With HSE06, we obtain for substitutional La on the Al site (LaAl) in alpha-Al2O3 (R-3c) (charge +1, spin 1/2, about C1 symmetry, nucleus: Al with 6 O at 1.78 to 2.05 Å, 2.01 Å from the atom with the most spin) (remark: the isotropic part lacks core polarization) a smallest-magnitude principal value of the ²⁷Al hyperfine tensor of -11.1 MHz, a principal ²⁷Al hyperfine coupling of second-largest magnitude of -12.5 MHz and a largest-magnitude principal component of A(²⁷Al) of -13.4 MHz.
Calculations on a H interstitial (H(i)) in wurtzite AlN (charge 0, spin 1/2, about C3v symmetry, nucleus: Al with 4 N at 1.88 to 1.90 Å, 3.69 Å from the atom with the most spin, mean of 3 alike) with HSE06 (remark: this charge is never the stable one; the isotropic part lacks core polarization) yield a smallest-magnitude principal value of the ²⁷Al hyperfine tensor of 4.61 MHz, a principal ²⁷Al hyperfine coupling of second-largest magnitude of 5.02 MHz and a largest-magnitude principal component of A(²⁷Al) of 6.60 MHz.
With HSE06, we obtain for substitutional Al on the Si site (AlSi) in sinoite (Si2N2O) (charge 0, spin 1/2, about C1 symmetry, nucleus: Al with 1 O at 1.69 Å and 3 N at 1.80 to 1.93 Å, part of the defect, 1.93 Å from the atom with the most spin) (remark: the isotropic part lacks core polarization) a smallest-magnitude principal value of the ²⁷Al hyperfine tensor of -19.2 MHz, a principal ²⁷Al hyperfine coupling of second-largest magnitude of -20.8 MHz and a largest-magnitude principal component of A(²⁷Al) of -21.4 MHz.